formula  space group  case  theory  remark  isotropic ⁴⁵Sc hyperfine coupling a [MHz]  axial ⁴⁵Sc hyperfine coupling b (A∥ = a + 2b) [MHz]
magnesium oxide  -  scandium-boron pair (Sc<sub>Mg</sub>–B<sub>Mg</sub>), charge +1, spin 1/2, about Cs symmetry, nucleus: Sc with 6 O at 2.04 to 2.19 Å, part of the defect, 3.45 Å from the atom with the most spin  HSE  transition-metal guests' couplings missed their lab check  -1.19  0.46
gallium nitride  -  scandium-lithium pair (Sc<sub>Ga</sub>–Li<sub>Ga</sub>), charge -1, spin 1/2, about C1 symmetry, nucleus: Sc with 4 N at 1.99 to 2.11 Å, part of the defect, 4.65 Å from the atom with the most spin  DD-PBE0 on HSE06 geometries  transition-metal guests' couplings missed their lab check  0.92  0.83
hexagonal La2O3  P-3m1  Sc on La's site, charge -1, spin 1/2, about Cs symmetry, nucleus: Sc with 4 O at 2.00 to 2.02 Å, part of the defect, 3.52 Å from the atom with the most spin  PBEsol on HSE06 geometries  transition-metal guests' couplings missed their lab check; the cell is far too small for this state  9.97  -0.69
Si2N2O  Cmc21  Sc on Si's site, charge +1, spin 1, about C1 symmetry, nucleus: Sc with 1 O at 1.85 Å and 4 N at 1.97 to 2.87 Å, part of the defect, 2.17 Å from the atom with the most spin  HSE  transition-metal guests' couplings missed their lab check  -16.2  1.09
4H-silicon carbide  P6<sub>3</sub>mc  scandium-carbon pair (Sc<sub>Si</sub>–C<sub>Si</sub>), 4H polytype, charge 0, spin 1/2, on the hexagonal site of Si and the quasi-cubic site of Si, about Cs symmetry, nucleus: Sc with 4 C at 2.10 to 2.23 Å, part of the defect, 3.0 Å from the atom with the most spin  DD-PBE0 on HSE06 geometries  transition-metal guests' couplings missed their lab check  1.84  1.56
HfZrO4  Pc  Sc on Hf's site next to Ta on Hf's site, polar orthorhombic phase, Hf and Zr in alternate (001) planes, charge +1, spin 1/2, about C1 symmetry, nucleus: Sc with 7 O at 2.11 to 2.42 Å, part of the defect, 2.16 Å from the atom with the most spin  PBEsol on HSE06 geometries  transition-metal guests' couplings missed their lab check  -10.1  -0.27